First-principles data

When MoSe<sub>2</sub> (P4<sub>2</sub>/mnm) is calculated with DFT-HSE06, the theoretical band gap E<sub>g</sub> is 0.00 eV. In experiments on MoSe2 (P63/mmc), the band gap is 1.09 eV (indirect).

When InPtLaO<sub>6</sub> (P312) is calculated with MACE-MPA-0 (machine-learned potential) (remark: without LO-TO splitting), the highest-frequency Γ mode without LO–TO splitting is 601 cm-1.

When ZnSn<sub>2</sub>PbS<sub>4</sub> (P2/m) is calculated with PET-OMat-S (machine-learned potential) (remark: without LO-TO splitting), the highest-frequency Γ mode without LO–TO splitting is 242 cm-1.

We ran DFT-PBEsol on Li<sub>3</sub>TeS<sub>3</sub>F (R3m) and found that its frequency of the lowest Γ-point optical mode (negative values denote imaginary frequencies) is 93.19 cm-1.

We ran DFT-r2SCAN on TaGaPb<sub>4</sub>O<sub>8</sub> (Cmmm) and found that its conduction-band effective mass is 0.37 m0.

We ran HSEsol on CuSr<sub>2</sub>O<sub>2</sub>I (R-3m) and found that its theoretical band gap E<sub>g</sub> is 3.98 eV.

We ran DFT-HSE06 on AlCoNbLi (F-43m) (-2.4% uniaxial strain along [110]) and found that its average volume per atom is 12.6 Å³ per atom.

We ran DFT-HSE06 on chalcopyrite GaAgSe<sub>2</sub> (I-42d) (+3.38% shear strain between [001] and [110]) and found that its theoretical direct gap E<sub>g</sub>,dir is 1.436 eV, its median of the energy distribution of optical transitions is 5.858 eV, its ΔE vs. the undeformed cell is 2.268 meV per atom and its σ<sub>shear</sub> is 0.860 GPa. Experiment gives unstrained GaAgSe2 (chalcopyrite, I-42d) a band gap of 1.8 eV (298 K, direct).

When ZnCd<sub>2</sub>Mg<sub>3</sub>S<sub>6</sub> (P3m1) is calculated with MACE-MPA-0+D3(BJ) (machine-learned potential), the C<sub>44</sub> is 14.68 GPa, the Poisson's ratio (Hill) is 0.369, the polycrystalline P-wave velocity is 4.984 km s⁻¹, the polycrystalline transverse sound velocity is 2.269 km s⁻¹ and the Debye temperature Θ<sub>D</sub> from the average sound velocity is 268.4 K.

When FeLaMg<sub>2</sub>Ba (P4/mmm) (Pmmm order) is calculated with DFT-PBEsol, the average volume per atom is 27.2 Å³ per atom.

We ran DFT-r2SCAN on HfZrB2 (P4/mmm) (on the lattice of HfZrC2) and found that its average distance from each atom to its closest neighbor is 2.337 angstrom and its mean distance d<sub>avg</sub> of the 6 nearest atoms from the B site is 2.337 angstrom.

When β-MnO<sub>2</sub> is calculated with DFT (LDA) (remark: doubtful: it includes the strain energy of another functional's geometry), the formation energy is -1.97 eV per atom. In experiments on it, the formation enthalpy is -520 kJ/mol (pyrolusite, 298 K).